With r2SCAN+rVV10, we obtain for initially bare rutile SnO2(110), after adsorbing 2.3 HF per nm² (1.29 nm² cell) (remark: sensitive to the slab's thickness) a N_broken (back bonds, per cell) of 0.
With r2SCAN+rVV10, we obtain for Si(111)-(2×2) with adatoms and rest atoms, originally bare, with an adsorbed HF density of 5.9 nm⁻² (1.53 nm^2 surface supercell) (remark: a rebuilt layer, which a real surface needn't reach) a N_broken (back bonds, per cell) of 9.
With r2SCAN+rVV10, we obtain for F-covered GaAs(110) at a coverage of 11.8 F atoms/nm², starting from the clean surface (1.35 nm^2 surface supercell) (remark: a rebuilt layer, which a real surface needn't reach) a N_broken (back bonds, per cell) of 18.
With r2SCAN+rVV10, we obtain for β-phase Si3N4(0001) with 6.0 OH and 6.0 NH per nm² and 5.3 HF per nm² adsorbed on it (1.50 nm^2 surface supercell) (remark: a rebuilt layer, which a real surface needn't reach; the starting surface has a lower form) a N_broken (back bonds, per cell) of 11.